{"formula": "monoclinic FeCo3Ni", "sg": "P21/m", "case": "at the lattice parameters of FeCo3Pt", "xc": "DFT-r2SCAN", "mean nearest-neighbor separation [angstrom]": 2.509, "average distance from the Ni site to its 12 nearest neighbors [angstrom]": 2.571}